First-principles data

Crystal & Symmetry & Theory & Remark & Result \\
\hline
Ga$_{3}$Al$_{3}$PN$_{5}$ & #1 & DFT (PBEsol) & - & average distance from Al to its 3 nearest neighbors 1.925 Å \\
GaAlSr$_{2}$Ge$_{2}$ & #25 & r2SCAN meta-GGA & doubtful: the k-mesh, or the interpolation on it, may be too coarse & average distance from Al to its 3 nearest neighbors 2.474 Å; average distance from Ga to its 3 nearest neighbors 2.476 Å \\
ordered NiAl$_{0.5}$In$_{2.5}$ & #10 & DFT (PBE) & - & average distance from Al to its 3 nearest neighbors 3.113 Å; average distance from In to its 3 nearest neighbors 2.749 Å \\
AlBN$_{2}$ & #38 & rVV10 & - & average distance from Al to its 3 nearest neighbors 1.790 Å \\